When V_O–H complex with a single H in low-density a-InGaZnO4 (density 4.75 g/cm³) (mean over sites) is calculated with hybrid DFT (HSE06) (remark: a learned potential made the glass; not checked against measurements), the E_a,min of the single hop from H on metal to hydroxyl, q = +1 is 1.23 eV and the lowest E_m for one H jump from metal to metal, charge +1 is 1.58 eV.